Computed values

Ag2TaPO6 (space group C2/m); DFT-r2SCAN (remark: doubtful); harmonic mean of the directional hole effective masses 7.216 m0